First-principles data

* detachment of a ligand from Ru(acac)3* to form Ru(acac)2* and acac* on the (0001) facet of ruthenium, acac: acetylacetonate: RPBE//rev-vdW-DF2 (remark: this method puts whole depositions too far uphill; an adsorbed state has a lower form, perhaps behind a barrier) ΔE_rxn (species adsorbed separately) -0.68 eV